Task: estimate the r2SCAN result for the Sc4CoRu3(001) surface (I4/mmm).
Answer: specific surface energy 2.0 J/m2

Task: estimate the r2SCAN result for Co2Si (Amm2).
Answer: maximum atomic magnetic moment μ_max 1.62 μB, magnetic polarization J 0.80 T, magnitude of the spin polarization at the Fermi level 60 % and energy by which FM order is favored over the best competing order 8 meV per magnetic atom

Q: What does r2SCAN give for the pseudobrookite-type Ti3O5(110) surface?
A: The specific surface energy is 0.9 J/m2.

Task: estimate the r2SCAN result for In2Ir2O7 (Fd-3m).
Answer: formation enthalpy -1.3 eV atom⁻¹